1. trigonal Te [P3121], -0.75% biaxial strain in the (10-10) plane: DFT-PBE calculated minimum direct band gap 0.260 eV; vs measured: unstrained Te (P3121): band gap 0.34 eV (crystalline Te)
2. Co4HfTaSi4 [Cmmm]: DFT-PBEsol (remark: doubtful: it includes the strain energy of another functional's geometry) E_f -0.68 eV atom⁻¹